Compound & Symmetry & Case & Theory & Remark & Result \\
\hline
Co & Fm-3m, cubic & close-packed step with a triangular microfacet (type B) between (111) terraces, obtained from the unreconstructed stepped (775) surface with single-layer steps and 13.4 Å terraces & r²SCAN+rVV10 on rescaled PBEsol geometries & this method missed its lab check & step formation energy E_step per unit cell along the step 441 meV; step energy per unit length 178.1 meV/Å \\
TiN & Fm-3m, cubic & open step edge running parallel to [11-2] on Ti-terminated (111) terraces, (243) vicinal, unreconstructed one-layer step, 8.9 Å wide terraces, PBEsol lowest-energy edge termination at midpoint chemical potentials, least-coordinated Ti having 3 neighbours, Δn(N) = +1 per period vs. bulk and terraces & LDA on rescaled PBEsol geometries & the same calculation in r2SCAN+rVV10 missed its lab check; the unreconstructed terrace may be unstable against steps & step formation energy per period at chemical potentials midway between the elemental limits -993 meV; E_step per unit length (μ midway between the pure-element limits) -194.0 meV/Å; titanium-rich step-edge formation energy per repeat (μ_Ti at its pure-element value) 1185 meV; nitrogen-rich step-edge formation energy per repeat (μ_N at its pure-element value) -3171 meV \\
Pt & Fm-3m & step along [011] on the (100) surface, unreconstructed, one layer high, from the vicinal (3 -1 1) surface with terraces 4.2 Å wide & LDA on rescaled PBEsol geometries & the same calculation in r2SCAN+rVV10 missed its lab check & step formation energy E_step per unit cell along the step 148 meV; step energy per unit length 53.5 meV/Å \\
W & Im-3m, cubic & step running along [0-11] that results from misorientation towards (100) on the (211) surface, obtained from the unreconstructed stepped (12 5 5) surface with single-layer steps and 15.5 Å terraces & RPBE on rescaled PBEsol geometries & the same calculation in r2SCAN+rVV10 missed its lab check; depends on the convention for the terraces' area, here their perpendicular projection & step formation energy E_step per unit cell along the step 625 meV; step energy per unit length 138.1 meV/Å \\